Relaxed structures from a DFT study of Ge on Al's site at the Al core of the 90° Shockley partial in AlSb (F-43m)

They can include metastable forms and reference structures, such as a clean host or a free molecule. Learned potentials proposed many of the starting structures, and made any amorphous part.

The defect in the dipole's cell (Al287GeSb288, charge +1), relaxed in r2SCAN:
576
Lattice="21.3824 -21.4636 0.0156 23.9224 21.4636 -0.0279 0 0 17.4789" pbc="T T T"
Sb 22.247 -18.337 0.012
Al 24.743 -17.429 0.017
Sb 24.633 -14.754 0.01
Sb 17.071 -14.742 0.013
Al 19.6 -13.847 0.015
Al 27.117 -13.812 0.007
Sb 11.96 -11.174 0.026
Sb 19.564 -11.167 0.012
Sb 27.09 -11.151 0.002
Al 22.091 -10.277 0.009
Sb 22.128 -7.599 0.011
Sb 29.622 -7.616 0.001
Al 32.134 -6.756 0.023
Al 9.376 -6.671 0.022
Al 17.098 -6.692 0.003
Al 24.651 -6.7 0.006
Sb 32.195 -4.078 0.023
Sb 9.282 -3.985 0.023
Sb 17.23 -4.015 -0.002
Sb 24.782 -4.02 0.006
Al 4.174 -3.121 0.016
Al 19.797 -3.127 0.003
Al 27.309 -3.114 -0.003
Sb 20.169 -0.466 0.003
Al 1.239 0.456 0.02
Sb 23.031 3.125 0.001
Sb 38.588 3.089 0.015
Sb 15.647 3.255 0.002
Al 25.568 4.04 0
Al 41.112 4.042 -0.008
Al 18.139 4.083 0.005
Sb 18.204 6.736 0.009
Sb 25.69 6.715 0.003
Sb 33.328 6.652 0.038
Al 20.706 7.616 0.001
Al 28.226 7.602 0.008
Al 35.872 7.579 0.005
Sb 13.214 10.246 -0.015
Sb 20.728 10.281 0.007
Sb 28.268 10.284 0.004
Al 15.719 11.115 0.029
Al 23.231 11.187 -0.002
Al 30.801 11.177 0.018
Sb 23.19 13.862 -0.006
Sb 30.775 13.865 0
Al 18.184 14.668 -0.008
Al 25.7 14.76 -0.008
Sb 25.583 17.437 -0.019
Al 20.548 18.313 -0.017
Sb 3.798 -0.451 0.085
Al 8.628 0.457 0.071
Al 33.304 3.948 0.092
Sb 15.693 13.774 0.075
Al 34.716 -3.281 0.217
Al 15.116 0.667 0.315
Sb 35.249 -0.67 0.738
Al 12.75 0.681 1.384
Sb 37.895 -0.666 1.935
Sb 13.323 -3.882 2.011
Al 13.261 -6.594 2.115
Sb 31.343 -0.503 2.131
Al 26.472 0.466 2.11
Sb 11.945 3.174 2.058
Al 9.475 7.629 2.116
Sb 18.488 -18.319 2.195
Al 21.002 -17.417 2.199
Sb 20.872 -14.745 2.195
Sb 28.363 -14.719 2.171
Al 15.756 -13.885 2.199
Al 23.385 -13.852 2.194
Sb 15.751 -11.181 2.192
Sb 23.344 -11.178 2.19
Sb 30.831 -11.183 2.163
Al 33.349 -10.363 2.182
Al 18.292 -10.277 2.199
Al 25.852 -10.275 2.191
Al 10.696 -10.233 2.214
Sb 33.339 -7.716 2.188
Sb 18.334 -7.588 2.205
Sb 25.881 -7.603 2.189
Sb 10.71 -7.518 2.203
Al 20.878 -6.702 2.197
Al 28.394 -6.722 2.183
Sb 5.494 -3.996 2.207
Sb 21.012 -4.021 2.204
Sb 28.493 -4.045 2.182
Al 38.261 -3.309 2.192
Al 31.004 -3.179 2.203
Al 15.973 -3.068 2.16
Al 23.557 -3.112 2.187
Al 8.019 -3.046 2.249
Sb 23.91 -0.445 2.172
Al 19.047 0.446 2.221
Al 42.799 0.478 2.151
Sb 4.601 3.116 2.184
Sb 19.301 3.118 2.192
Sb 26.837 3.13 2.173
Al 37.184 3.897 2.197
Al 21.81 4.029 2.19
Al 29.416 4.001 2.183
Al 7.054 4.087 2.154
Al 14.391 4.157 2.151
Sb 37.135 6.617 2.182
Sb 21.928 6.702 2.188
Sb 29.506 6.69 2.186
Sb 14.455 6.795 2.186
Al 16.969 7.609 2.195
Al 24.441 7.615 2.188
Al 32.061 7.565 2.232
Sb 16.977 10.263 2.21
Sb 24.484 10.293 2.186
Sb 32.093 10.273 2.202
Al 19.473 11.159 2.192
Al 27.005 11.193 2.186
Sb 19.432 13.827 2.192
Sb 26.98 13.876 2.18
Al 21.923 14.74 2.181
Al 29.505 14.784 2.187
Sb 21.803 17.414 2.168
Al 24.291 18.33 2.165
Sb 23.939 21.003 2.167
Al 35.833 -6.863 2.302
Sb 16.552 -0.45 2.26
Al 5.106 0.463 2.252
Sb 34.537 3.037 2.327
Sb 35.796 -4.211 2.429
Sb 7.712 -0.372 2.42
Al 33.79 0.457 2.661
Sb 12.764 -0.406 3.915
Al 38.91 0.457 4.237
Sb 14.506 -7.512 4.339
Al 12.159 -3.003 4.258
Sb 27.588 -0.455 4.334
Sb 41.498 -0.459 4.277
Al 30.095 0.462 4.26
Sb 15.555 3.112 4.312
Al 41.109 4.034 4.345
Al 10.735 4.125 4.266
Sb 10.723 6.778 4.289
Al 20.55 18.335 4.346
Sb 22.254 -18.333 4.383
Al 24.751 -17.429 4.386
Sb 17.068 -14.751 4.379
Sb 24.629 -14.76 4.378
Al 19.599 -13.856 4.379
Al 27.126 -13.861 4.372
Sb 11.961 -11.182 4.39
Sb 19.566 -11.177 4.377
Sb 27.077 -11.196 4.371
Al 22.093 -10.285 4.376
Al 29.582 -10.329 4.354
Al 14.487 -10.225 4.366
Sb 29.576 -7.676 4.365
Sb 22.131 -7.608 4.375
Al 32.096 -6.897 4.373
Al 17.071 -6.656 4.386
Al 24.651 -6.703 4.372
Al 9.451 -6.546 4.392
Sb 32.091 -4.261 4.364
Sb 39.487 -4.103 4.406
Sb 17.168 -3.967 4.396
Sb 24.777 -4.028 4.368
Sb 9.482 -3.813 4.395
Al 4.147 -3.133 4.381
Al 19.76 -3.105 4.384
Al 27.299 -3.127 4.364
Sb 3.782 -0.462 4.374
Al 15.266 0.428 4.409
Al 1.256 0.464 4.354
Al 22.708 0.457 4.393
Sb 23.043 3.124 4.372
Sb 30.665 3.094 4.394
Sb 38.566 3.116 4.363
Sb 8.243 3.258 4.358
Al 18.058 4.009 4.366
Al 25.581 4.035 4.361
Sb 33.323 6.642 4.444
Sb 18.172 6.682 4.377
Sb 25.704 6.717 4.366
Al 13.218 7.645 4.366
Al 20.678 7.583 4.371
Al 28.24 7.615 4.367
Al 35.872 7.567 4.375
Sb 13.21 10.291 4.373
Sb 20.714 10.255 4.371
Sb 28.292 10.306 4.366
Al 15.731 11.107 4.403
Al 23.217 11.171 4.37
Al 30.828 11.223 4.377
Sb 15.714 13.755 4.447
Sb 23.179 13.847 4.365
Sb 30.838 13.929 4.365
Al 18.187 14.691 4.387
Al 25.687 14.747 4.362
Sb 25.564 17.422 4.351
Sb 20.148 -0.445 4.46
Al 33.29 3.935 4.512
Al 34.511 -3.307 4.607
Al 8.823 0.67 4.704
Sb 34.008 -0.685 5.145
Al 11.188 0.661 5.771
Sb 31.351 -0.673 6.312
Sb 11.918 3.171 6.425
Sb 30.833 -11.18 6.539
Sb 15.768 -11.142 6.549
Al 13.255 -6.595 6.545
Sb 13.311 -3.886 6.533
Al 30.957 -3.305 6.537
Sb 37.903 -0.511 6.472
Al 26.453 0.482 6.542
Al 42.783 0.464 6.468
Al 14.41 4.042 6.507
Sb 14.441 6.708 6.531
Al 9.481 7.627 6.489
Sb 26.968 13.855 6.545
Al 21.924 14.746 6.548
Al 29.49 14.756 6.543
Sb 21.807 17.425 6.535
Al 24.298 18.339 6.536
Sb 23.964 21.017 6.513
Sb 18.465 -18.331 6.561
Al 20.986 -17.431 6.567
Sb 20.862 -14.755 6.567
Sb 28.364 -14.715 6.571
Al 23.378 -13.865 6.565
Al 15.798 -13.833 6.563
Sb 23.334 -11.19 6.563
Al 18.309 -10.265 6.56
Al 25.843 -10.293 6.555
Al 33.342 -10.329 6.573
Al 10.695 -10.237 6.574
Sb 33.335 -7.68 6.584
Sb 18.347 -7.585 6.555
Sb 25.863 -7.624 6.559
Sb 10.707 -7.523 6.572
Al 35.841 -6.851 6.64
Al 28.376 -6.762 6.553
Al 20.889 -6.702 6.558
Sb 28.444 -4.097 6.555
Sb 5.467 -4.031 6.556
Sb 21.022 -4.026 6.554
Al 38.223 -3.193 6.567
Al 7.978 -3.068 6.559
Al 23.566 -3.118 6.555
Al 15.923 -3.034 6.601
Sb 23.928 -0.454 6.569
Al 4.89 0.452 6.603
Al 18.821 0.453 6.625
Sb 4.601 3.127 6.557
Sb 19.269 3.109 6.556
Sb 26.818 3.143 6.556
Al 21.794 4.014 6.55
Al 29.38 4.033 6.554
Al 37.28 4.02 6.583
Al 7.066 4.091 6.567
Sb 21.921 6.692 6.554
Sb 29.492 6.714 6.56
Sb 37.193 6.706 6.558
Al 16.946 7.58 6.562
Al 24.438 7.6 6.55
Al 32.043 7.596 6.599
Sb 16.969 10.241 6.585
Sb 24.479 10.279 6.552
Sb 32.085 10.295 6.569
Al 19.471 11.135 6.557
Al 27.001 11.175 6.551
Sb 19.443 13.8 6.556
Sb 35.809 -4.199 6.719
Sb 7.375 -0.448 6.655
Sb 34.742 3.088 6.701
Sb 16.202 -0.363 6.774
Al 35.473 0.501 7.023
Sb 11.155 -0.427 8.286
Al 11.795 -3.025 8.618
Al 39.154 0.448 8.605
Al 30.356 0.457 8.615
Al 10.746 4.114 8.612
Al 27.123 -13.82 8.744
Sb 27.093 -11.157 8.743
Al 14.495 -10.251 8.741
Al 22.091 -10.277 8.747
Al 29.604 -10.283 8.724
Sb 14.535 -7.553 8.714
Sb 22.127 -7.598 8.748
Sb 29.623 -7.617 8.74
Al 17.094 -6.688 8.743
Al 24.652 -6.7 8.745
Sb 39.478 -4.131 8.725
Sb 17.223 -4.011 8.735
Sb 24.782 -4.02 8.744
Al 19.791 -3.125 8.743
Al 27.31 -3.115 8.735
Sb 20.15 -0.463 8.745
Sb 27.763 -0.454 8.661
Sb 41.659 -0.468 8.686
Al 22.682 0.46 8.728
Sb 8.309 3.121 8.715
Sb 23.026 3.124 8.74
Sb 30.698 3.114 8.711
Sb 15.634 3.258 8.731
Al 25.564 4.039 8.739
Al 41.112 4.043 8.732
Al 18.129 4.08 8.744
Sb 18.204 6.734 8.747
Sb 25.687 6.714 8.742
Sb 10.716 6.763 8.67
Al 13.223 7.606 8.711
Al 20.706 7.615 8.741
Al 28.224 7.601 8.748
Al 35.872 7.582 8.743
Sb 13.217 10.254 8.725
Sb 20.728 10.281 8.746
Sb 28.266 10.282 8.743
Al 23.231 11.187 8.737
Sb 23.19 13.863 8.734
Sb 30.772 13.862 8.738
Al 18.186 14.671 8.732
Al 25.7 14.76 8.731
Sb 25.585 17.437 8.721
Al 20.549 18.314 8.722
Sb 22.249 -18.337 8.754
Al 24.746 -17.432 8.753
Sb 24.636 -14.756 8.75
Sb 17.071 -14.74 8.752
Al 19.6 -13.847 8.753
Sb 11.959 -11.171 8.764
Sb 19.563 -11.166 8.75
Al 32.135 -6.756 8.763
Al 9.371 -6.669 8.758
Sb 32.195 -4.079 8.763
Sb 9.28 -3.988 8.757
Al 4.176 -3.12 8.753
Sb 3.796 -0.451 8.84
Al 8.669 0.437 8.79
Al 1.238 0.456 8.77
Sb 38.588 3.09 8.754
Al 33.304 3.949 8.831
Sb 33.328 6.653 8.776
Al 15.722 11.12 8.768
Al 30.799 11.176 8.757
Sb 15.694 13.778 8.815
Al 34.716 -3.281 8.956
Al 15.091 0.673 9.072
Sb 35.25 -0.67 9.477
Al 12.71 0.685 10.141
Sb 37.895 -0.666 10.674
Sb 13.317 -3.863 10.766
Al 26.472 0.466 10.847
Sb 11.943 3.194 10.78
Al 9.473 7.638 10.85
Sb 18.488 -18.319 10.934
Al 21.001 -17.416 10.937
Sb 20.872 -14.744 10.934
Sb 28.368 -14.729 10.913
Al 15.755 -13.884 10.937
Al 23.384 -13.851 10.93
Sb 15.75 -11.18 10.93
Sb 23.344 -11.177 10.928
Sb 30.829 -11.176 10.905
Al 33.35 -10.362 10.922
Al 18.292 -10.277 10.937
Al 25.852 -10.275 10.928
Sb 33.339 -7.714 10.929
Sb 18.334 -7.588 10.942
Sb 25.882 -7.604 10.927
Sb 10.71 -7.516 10.939
Al 20.878 -6.702 10.935
Al 28.394 -6.723 10.921
Al 13.259 -6.581 10.867
Sb 5.496 -3.993 10.946
Sb 21.013 -4.021 10.939
Sb 28.494 -4.045 10.921
Al 38.261 -3.309 10.932
Al 31.005 -3.179 10.942
Al 15.973 -3.073 10.904
Al 23.557 -3.113 10.925
Sb 31.344 -0.503 10.87
Sb 23.91 -0.446 10.907
Al 42.794 0.478 10.893
Sb 4.608 3.116 10.924
Sb 19.297 3.116 10.93
Sb 26.837 3.13 10.911
Al 37.184 3.898 10.936
Al 21.808 4.027 10.93
Al 29.416 4.001 10.921
Al 7.066 4.073 10.866
Al 14.392 4.164 10.881
Sb 37.135 6.618 10.92
Sb 21.927 6.701 10.928
Sb 29.506 6.69 10.925
Sb 14.456 6.801 10.921
Al 16.971 7.61 10.932
Al 24.44 7.614 10.928
Sb 16.977 10.264 10.949
Sb 24.484 10.293 10.926
Sb 32.093 10.274 10.941
Al 19.474 11.16 10.931
Al 27.005 11.194 10.926
Sb 19.432 13.827 10.931
Sb 26.981 13.877 10.92
Al 21.923 14.74 10.92
Al 29.506 14.785 10.924
Sb 21.802 17.414 10.908
Al 24.29 18.329 10.904
Sb 23.932 21.001 10.911
Al 10.697 -10.232 10.953
Al 35.833 -6.862 11.042
Al 8.024 -3.049 10.98
Sb 16.528 -0.452 11.013
Al 19.032 0.444 10.97
Al 5.117 0.466 11
Al 32.062 7.565 10.971
Sb 34.536 3.037 11.065
Sb 35.796 -4.21 11.169
Sb 7.743 -0.367 11.157
Al 33.791 0.457 11.4
Sb 12.74 -0.392 12.713
Al 12.133 -3.014 13.018
Sb 41.492 -0.461 13.016
Al 30.096 0.462 12.998
Al 38.906 0.457 12.976
Sb 15.56 3.118 13.041
Al 10.739 4.153 12.965
Sb 10.722 6.797 13.031
Sb 22.255 -18.332 13.121
Al 24.752 -17.424 13.12
Sb 17.068 -14.752 13.116
Sb 24.627 -14.756 13.116
Al 19.598 -13.857 13.117
Al 27.124 -13.859 13.106
Sb 11.961 -11.183 13.129
Sb 19.567 -11.178 13.115
Sb 27.077 -11.195 13.109
Al 22.093 -10.285 13.113
Al 29.58 -10.326 13.096
Al 14.488 -10.229 13.105
Sb 29.575 -7.673 13.106
Sb 22.132 -7.608 13.112
Sb 14.509 -7.516 13.079
Al 32.095 -6.896 13.113
Al 17.076 -6.661 13.126
Al 24.651 -6.703 13.11
Al 9.451 -6.562 13.132
Sb 32.09 -4.26 13.104
Sb 39.485 -4.105 13.145
Sb 17.177 -3.973 13.133
Sb 24.778 -4.027 13.106
Sb 9.47 -3.828 13.135
Al 4.146 -3.135 13.119
Al 19.768 -3.109 13.123
Al 27.3 -3.127 13.102
Sb 3.78 -0.463 13.11
Sb 27.59 -0.455 13.071
Al 1.252 0.465 13.093
Al 22.714 0.457 13.13
Sb 23.045 3.124 13.109
Sb 30.666 3.095 13.133
Sb 38.564 3.116 13.102
Sb 8.252 3.282 13.104
Al 18.068 4.01 13.107
Al 25.583 4.035 13.099
Al 41.107 4.033 13.084
Sb 18.17 6.682 13.116
Sb 25.704 6.716 13.105
Al 13.223 7.645 13.104
Al 20.678 7.583 13.111
Al 28.241 7.615 13.106
Al 35.873 7.566 13.114
Sb 13.211 10.291 13.114
Sb 20.713 10.254 13.111
Sb 28.291 10.305 13.105
Al 15.731 11.106 13.142
Al 23.216 11.17 13.11
Al 30.828 11.219 13.116
Sb 23.179 13.846 13.105
Sb 30.836 13.926 13.104
Al 18.187 14.689 13.126
Al 25.687 14.746 13.101
Sb 25.563 17.421 13.09
Al 20.548 18.334 13.086
Sb 20.156 -0.448 13.196
Al 15.271 0.444 13.174
Sb 33.323 6.642 13.183
Sb 15.714 13.754 13.187
Al 34.511 -3.307 13.347
Al 33.291 3.935 13.251
Al 8.767 0.706 13.464
Sb 34.008 -0.684 13.885
Ge 11.127 0.694 14.531
Sb 31.35 -0.672 15.051
Sb 11.894 3.192 15.144
Sb 37.902 -0.512 15.213
Al 42.778 0.463 15.205
Al 9.478 7.63 15.236
Sb 23.958 21.015 15.248
Sb 18.464 -18.332 15.299
Al 20.984 -17.43 15.305
Sb 20.861 -14.755 15.306
Sb 28.359 -14.705 15.31
Al 23.375 -13.863 15.304
Al 15.799 -13.838 15.302
Sb 23.332 -11.188 15.302
Sb 30.832 -11.178 15.282
Sb 15.771 -11.149 15.286
Al 18.311 -10.269 15.299
Al 25.841 -10.291 15.293
Al 33.342 -10.33 15.315
Al 10.697 -10.242 15.315
Sb 33.334 -7.681 15.324
Sb 18.352 -7.589 15.294
Sb 25.862 -7.622 15.297
Sb 10.709 -7.528 15.314
Al 28.375 -6.76 15.294
Al 20.892 -6.704 15.297
Al 13.26 -6.609 15.286
Sb 28.443 -4.096 15.295
Sb 5.462 -4.034 15.296
Sb 21.028 -4.029 15.293
Sb 13.326 -3.897 15.265
Al 30.957 -3.304 15.277
Al 38.222 -3.194 15.307
Al 7.979 -3.09 15.3
Al 23.57 -3.118 15.294
Al 15.941 -3.04 15.339
Sb 23.936 -0.455 15.305
Al 4.891 0.462 15.328
Al 26.458 0.482 15.28
Sb 4.599 3.134 15.294
Sb 19.276 3.109 15.296
Sb 26.82 3.144 15.294
Al 14.435 4.012 15.253
Al 21.8 4.015 15.29
Al 29.382 4.033 15.293
Al 37.279 4.019 15.322
Al 7.059 4.105 15.318
Sb 14.424 6.685 15.272
Sb 21.922 6.693 15.294
Sb 29.493 6.714 15.3
Sb 37.193 6.704 15.298
Al 16.937 7.566 15.302
Al 24.44 7.601 15.29
Al 32.044 7.596 15.339
Sb 16.962 10.229 15.325
Sb 24.48 10.279 15.292
Sb 32.086 10.294 15.309
Al 19.466 11.128 15.297
Al 27.002 11.175 15.291
Sb 19.439 13.794 15.295
Sb 26.968 13.856 15.285
Al 21.921 14.743 15.287
Al 29.491 14.753 15.284
Sb 21.804 17.423 15.274
Al 24.295 18.338 15.274
Al 35.841 -6.852 15.38
Sb 7.386 -0.461 15.4
Al 18.844 0.452 15.364
Sb 34.742 3.087 15.441
Sb 35.808 -4.2 15.459
Sb 16.231 -0.369 15.513
Al 35.472 0.501 15.764
Sb 11.119 -0.418 17.025
Al 11.807 -3.049 17.335
Al 39.153 0.447 17.344
Sb 14.542 -7.567 17.45
Sb 27.763 -0.453 17.402
Sb 41.658 -0.469 17.425
Al 30.356 0.457 17.355
Al 10.732 4.093 17.387
Sb 10.715 6.747 17.407
Al 14.499 -10.262 17.478
Al 29.602 -10.282 17.466
Sb 39.477 -4.133 17.464
Al 22.696 0.461 17.466
Sb 8.286 3.133 17.468
Sb 30.698 3.114 17.451
Al 13.222 7.596 17.457
